First-principles data

Calculations on an unsupported (101) nanosheet comprising 5 cationic layers of t-HfO<sub>2</sub> (P42/nmc) (Miller indices referred to a 3.6 × 3.6 × 5.2 Å cell, 1 H<sub>2</sub>O adsorbed per 45 Å² surface cell on each side) with LDA on r2SCAN+rVV10 geometries (remark: the same calculation in r2SCAN+rVV10 missed its lab check; the bare film is only metastable) yield an adsorption energy per H<sub>2</sub>O relative to the bare film (negative if favorable) of -2.101 eV.
Calculations on a free-standing (011) slab of polar orthorhombic (Pca21) ZrO<sub>2</sub> with 8 cation layers (c-axis polarization, 38 Å² cell, 2 H<sub>2</sub>O added to each surface, 1 H⁺ relocated from the positively poled to the negatively poled surface) with LDA on r2SCAN+rVV10 geometries (remark: not checked against measurements; the bare film is only metastable) yield a total adsorption energy E<sub>ads</sub> of H<sub>2</sub>O per cell, referenced to the clean film (negative = exothermic) of -7.801 eV.
With r2SCAN+rVV10, we obtain for an unsupported (112) nanosheet comprising 8 cationic layers of t-Hf<sub>0.5</sub>Zr<sub>0.5</sub>O<sub>2</sub> (P42/nmc) (indexing cell: 3.6 × 3.6 × 5.2 Å, cation order: alternating Hf/Zr planes, NH<sub>3</sub> coverage: 1 per 37 Å² cell on each face) (remark: not checked against measurements; it may have no barrier to the lower form; rough, as the bare film leaves this phase; only metastable) an adsorption energy per NH<sub>3</sub> relative to the bare film (negative if favorable) of -1.285 eV.